| Crystal | Space group | Theory | Shear modulus [GPa] | Young's modulus [GPa] |
|---|---|---|---|---|
| ScSb3Te6 | R-3m | r2SCAN+rVV10 | 19 | 47 |